## clean (0001) facet of α-phase Al2O3, ordered monolayer of the thiol C12H10S (R-SH → RS* + H*, R = biphenyl-4-yl, H* on a surface anion), 3.41 molecules per nm², 2 per cell
optB88-vdW on rev-vdW-DF2 geometries results
remark: this kind of calculation missed its lab check; such changes were mostly too negative
ΔΦ (vacuum level shift, no band bending): 0.59 eV

## oxygen at the coincidence-lattice interface of copper (111) with the nitrogen-terminated (111) face of TiN, one solute atom per 0.66 nm², matched at 4:3 surface cells, rotated by 30°, TiN strained by -2.4% and -2.4%
r2SCAN results
remark: this method missed its lab check; an idealized interface, with no sites tried inside the TiN
free-surface minus interface segregation energy per solute atom (Rice-Wang, negative = embrittling), with the solute on the Cu fracture surface: -1.48 eV
Δ(2γ_int), solute on the Cu fracture surface: -0.36 J m-2

## amorphous carbon-doped silicon oxide (SiCOH) with a methyl/Si molar ratio of unity (represented by Si22C22O33H66), one Ar atom, at one cell's lowest site, centred 2.87 Å from the nearest atom of the undisturbed glass, closest contact Ar to H 2.94 Å
rev-vdW-DF2 on r2SCAN+rVV10 geometries results
remark: not checked against measurements; the glass is a bond-switching model
incorporation energy relative to the isolated gas species (negative if bound): -0.22 eV

## abstraction reaction CuCl(g) + CH3(g) → Cu(g) + CH3Cl(g)
transition-state theory with Eckart tunneling on ωB97M-V//ωB97X-D3(BJ) results
remark: not checked against measurements; the pair may be trapped as a complex
high-pressure-limit log₁₀(reaction efficiency per collision) at 100 °C: -11.8
high-pressure-limit log₁₀(reaction efficiency per collision) at 200 °C: -10.1
high-pressure-limit log₁₀(reaction efficiency per collision) at 300 °C: -9.0
high-pressure-limit log₁₀(reaction efficiency per collision) at 400 °C: -8.2

## dissociative electron attachment to gas-phase ZrCl2Br2 yielding Cl⁻ and ZrClBr2
PBE0-D3(BJ)//ωB97X-D3(BJ) results
remark: not checked against measurements
thermochemical threshold at 0 K: 1.33 eV

## an isolated pair of neutral Ni and Cu atoms, lowest electronic state found, spin-unrestricted
scalar-relativistic r2SCAN results
remark: spin-contaminated, so the true ground state's may differ
2M_S at R = 1 Å: 1

## gaseous HBr, name: hydrogen bromide
ωB97X-D3(BJ) results
r(Br-H): 1.417 Å

## perovskite-type SrTiO3 in which barium replaces 3 of the strontium atoms in 4 formula units, lowest arrangement found, (001) film at +1% biaxial strain, space group Pmm2, pseudocubic axes a ≤ b
r2SCAN+rVV10 results
remark: not checked against measurements; for one orientation of the dopants; omits the quantum motion that keeps real SrTiO3 non-polar; includes local shifts around the defects
mean polar off-centring of titanium along the a axis: 0.126 Å
b component of the average Ti polar displacement: 0.126 Å
c component of the average Ti polar displacement: 0.000 Å

## H_i defect in amorphous In-Ga-Zn oxide, cation ratio In:Ga:Zn = 2:1:2
HSE06 (relaxed in HSE06) results
remark: a learned potential made the glass; not checked against measurements; only 4 of 28 sites gave a value; in r2SCAN it would probably ionise first at some sites; a larger cell would probably lower r2SCAN's barrier at most sites
standard deviation across sites of the minimum activation energy for a single hop of H from a metal to a hydroxyl, in the -1 charge state: 0.22 eV

## amorphous Ga-Zn oxide (Ga:Zn = 1:1), O atom (neighbours Ga at 1.85 Å (which has 4 O), Ga at 1.85 Å (3 O), Zn at 2.04 Å (4 O); 2.52 Å from the defect) at an O vacancy (charge +1; the missing O was bonded to 2 Ga and 2 Zn; nearest metals Ga at 1.7 Å, Zn at 2.0 Å, Ga at 2.5 Å, Zn at 2.7 Å and Zn at 2.9 Å)
r2SCAN results
remark: a learned potential made the glass; this form is never the stable one in HSE06
s-channel spin population in the atom's projector augmented-wave sphere: 0.009 electrons
p-orbital spin population in the atom's PAW sphere: 0.057 electrons

## amorphous In-Zn mixed oxide with a molar In-to-Zn ratio of 1:1, Zn atom (bonded to 4 O; to 5 O without the defect; 3.23 Å from the defect) at an O vacancy holding one H (charge +1; as H on metal; the missing O was bonded to 3 In and 1 Zn; nearest metals In at 2.0 Å, In at 2.3 Å, In at 2.5 Å, Zn at 2.6 Å and Zn at 2.6 Å)
LAK on r2SCAN geometries results
remark: such values missed their lab check; a learned potential made the glass
C_Q(⁶⁷Zn): -21.4 MHz

## amorphous HfO2 surface bearing 6.7 OH groups per nm², reaction [C6H5S]* + HfCl4 → Cl* + [C6H5S]HfCl3 at a full inhibitor layer of benzenethiol (bound by PhSH + OH* → C6H5S* + H2O; 4.2 per nm²), less one molecule per cell,, 1.19 nm² cell, gas at 10 Pa
transition-state theory on HSE06-D3(BJ)//r2SCAN+rVV10 results
remark: not checked against measurements; from a constrained structure, not a true saddle; in the adsorbed product the ligand only bridges to the surface; one patch of a glass that a learned potential made; the products lie above the transition state; with estimated vibrations
decadic logarithm of the reverse reaction rate constant, k in s⁻¹, at 250 °C: 10.4